Simulation summary

GFN1-xTB (tight binding) gives orthorhombic C4Si3Ti [#25] (remark: doubtful) a mean electron effective mass of 4.05 m_e.

DFT-LDA gives orthorhombic ClScSe [#59] a mean electron effective mass of 1.13 m_e.

r2SCAN meta-GGA gives orthorhombic In2N6Sc3Y [#38] (remark: doubtful) a mean electron effective mass of 0.34 m_e.

r2SCAN+D4 gives rhombohedral ordered LiMg0.5Zn0.5N [#160] a mean electron effective mass of 0.22 m_e.

AM05 gives orthorhombic CaCd3O4 [#47] (remark: doubtful: the gap is so narrow that the bands may be inverted) a mean electron effective mass of 0.15 m_e.

GGA-PBEsol gives cubic BiLuO6Sr2 [#225] a mean electron effective mass of 0.29 m_e.

PBEsol+D3 gives rhombohedral ordered ZnS0.8Se0.2 [#160] a mean electron effective mass of 0.16 m_e.

rMS-RPBEl gives orthorhombic Cl5SbSr4 [#71] (remark: doubtful) a mean electron effective mass of 0.47 m_e.

r2SCAN meta-GGA predicts that monoclinic Br6InK2Tl3 [#5] (remark: doubtful) has a mean electron effective mass of 0.48 m_e.

rMS-RPBEl gives KRb2YI6 [R-3] (remark: doubtful) a mean electron effective mass of 3.72 m_e.

LDA+SOC gives hexagonal CaLiP [#187] a mean electron effective mass of 0.63 m_e.

r2SCAN+D3(BJ) predicts that Nb3VS10 [Pm] (remark: doubtful) has a mean electron effective mass of 0.46 m_e.

r2SCAN meta-GGA gives rhombohedral AlCdSbSe [#160] a mean electron effective mass of 0.12 m_e.

r2SCAN+D3(BJ)-ATM predicts that monoclinic Na3O8P2Y [#12] has a mean electron effective mass of 0.51 m_e.

r2SCAN+D3(BJ) gives monoclinic ordered InSbTe0.5Se2.5 [#6] a mean electron effective mass of 0.21 m_e.

GGA-PBEsol gives monoclinic BaO3PtSr [#12] (remark: doubtful) a mean electron effective mass of 0.42 m_e.

mTASK predicts that ZrGeO4 [Cmmm] has a mean electron effective mass of 0.42 m_e.

mTASK predicts that tetragonal CsHRb2Te [#123] has a mean electron effective mass of 0.47 m_e.

r2SCAN+D3(BJ) gives monoclinic Br2Cl4Cs2Sn [#12] a mean electron effective mass of 0.69 m_e.

GGA-PBEsol gives monoclinic GeO8SrTa2 [#12] a mean electron effective mass of 0.80 m_e.

SCAN+rVV10 gives trigonal As3I4PTe4 [#156] (remark: doubtful) a mean electron effective mass of 0.63 m_e.

GGA-PBEsol gives monoclinic AuNaPbTe2 [#13] a mean electron effective mass of 0.25 m_e.

WC predicts that tetragonal CaKSb [#129] has a mean electron effective mass of 0.23 m_e.

WC gives rhombohedral InS2Sc [#166] a mean electron effective mass of 0.89 m_e.